First-principles data

TiFeSiO₅ (space group C2/c, #15)
functional: r²SCAN+U
D_calc: 3.86 g cm⁻³
signed distance to the hull of all other phases (positive above): 16 meV/atom

Mo3SeS3 (space group R-3)
functional: r²SCAN
D_calc: 5.64 g cm⁻³
signed distance to the hull of all other phases (positive above): 35 meV/atom
E_coh per atom: 4.79 eV/atom
DOS at EF: 0.62 per eV per atom

V₃Ra₂Cs₂F₁₂ (space group R-3, #148)
functional: r²SCAN+rVV10
D_calc: 5.82 g cm⁻³
E_coh per atom: 4.98 eV/atom

MnFeF₅·2H₂O (space group Imma, #74)
functional: r²SCAN+U
D_calc: 2.92 g cm⁻³
signed distance to the hull of all other phases (positive above): -2 meV/atom

Ag₆Ti₂Li₇ (space group I4/mmm, #139)
functional: r²SCAN
D_calc: 5.32 g cm⁻³
signed distance to the hull of all other phases (positive above): 23 meV/atom
E_coh per atom: 2.62 eV/atom
DOS at EF: 0.40 per eV per atom

Sn₂Th₃C (space group P4/mbm, #127), no spin
functional: r²SCAN
D_calc: 10.01 g cm⁻³
E_coh per atom: 5.85 eV/atom
DOS at EF: 0.527 per eV per atom

Sm(OH)Se·H2O (space group Cm)
functional: vdW-DF-cx
D_calc: 4.74 g cm⁻³
signed distance to the hull of all other phases (positive above): 51 meV/atom

Be₁₇Mn₂ (space group R-3m, #166)
functional: PBE
D_calc: 2.76 g cm⁻³
signed distance to the hull of all other phases (positive above): 8 meV/atom
E_coh per atom: 3.82 eV/atom
DOS at EF: 0.25 per eV per atom

Mn4O3(AsO4)2 (space group P-1)
functional: r²SCAN+U+rVV10
D_calc: 4.78 g cm⁻³
signed distance to the hull of all other phases (positive above): 31 meV/atom

Na₂CN₂ (space group C2/m, #12)
functional: PBE
D_calc: 2.13 g cm⁻³
signed distance to the hull of all other phases (positive above): -134 meV/atom
E_coh per atom: 4.56 eV/atom

Fe₃Ni₃Se₅S₃ (space group Cm, #8)
functional: r²SCAN
D_calc: 5.46 g cm⁻³
E_coh per atom: 3.96 eV/atom
DOS at EF: 0.337 per eV per atom

Ni2PdO4 (space group Fd-3m)
functional: r²SCAN
D_calc: 6.57 g cm⁻³
signed distance to the hull of all other phases (positive above): 138 meV/atom
E_coh per atom: 4.33 eV/atom
DOS at EF: 0.51 per eV per atom

Os₂Nb₄B₃ (space group Pmma, #51)
functional: r²SCAN
D_calc: 11.34 g cm⁻³
signed distance to the hull of all other phases (positive above): 101 meV/atom
E_coh per atom: 7.26 eV/atom
DOS at EF: 0.32 per eV per atom

TiLi₂N₂ (space group P-3m1, #164)
functional: r²SCAN
D_calc: 3.41 g cm⁻³
E_coh per atom: 4.71 eV/atom

SnBa₅SbI₃ (space group Cm, #8)
functional: r²SCAN+rVV10
D_calc: 4.84 g cm⁻³
signed distance to the hull of all other phases (positive above): 8 meV/atom
E_coh per atom: 3.71 eV/atom

V₂YCs₃O₈ (space group P-3m1, #164)
functional: r²SCAN+rVV10
D_calc: 4.54 g cm⁻³
signed distance to the hull of all other phases (positive above): -24 meV/atom
E_coh per atom: 5.65 eV/atom

ordered GeTe₀.₅Se₀.₅ (space group P6₃mc, #186)
functional: r²SCAN+D4
D_calc: 5.55 g cm⁻³

Co₂Ni₂ZnO₅ (space group R-3m, #166)
functional: r²SCAN+U
D_calc: 6.67 g cm⁻³
signed distance to the hull of all other phases (positive above): 26 meV/atom

CsKGeI6 (space group I-4)
functional: r²SCAN+rVV10
D_calc: 4.64 g cm⁻³
signed distance to the hull of all other phases (positive above): 67 meV/atom
E_coh per atom: 2.47 eV/atom

RaBa2(O2)3 (space group I4/mmm)
functional: r²SCAN
D_calc: 6.43 g cm⁻³
signed distance to the hull of all other phases (positive above): 6 meV/atom
E_coh per atom: 4.55 eV/atom

PdNi (space group P4/nmm, #129)
functional: r²SCAN
D_calc: 10.64 g cm⁻³
signed distance to the hull of all other phases (positive above): 43 meV/atom
E_coh per atom: 4.35 eV/atom
DOS at EF: 0.85 per eV per atom

CaBeO₄H₄ (space group Cc, #9)
functional: r²SCAN
D_calc: 2.37 g cm⁻³
signed distance to the hull of all other phases (positive above): 48 meV/atom
E_coh per atom: 4.53 eV/atom

K2PtAs2 (space group Cmcm)
functional: r²SCAN+rVV10
D_calc: 5.28 g cm⁻³
signed distance to the hull of all other phases (positive above): 182 meV/atom
E_coh per atom: 3.24 eV/atom
DOS at EF: 0.69 per eV per atom

WLi₂SiO₆ (space group R3, #146)
functional: r²SCAN
D_calc: 6.01 g cm⁻³
signed distance to the hull of all other phases (positive above): 104 meV/atom
E_coh per atom: 5.78 eV/atom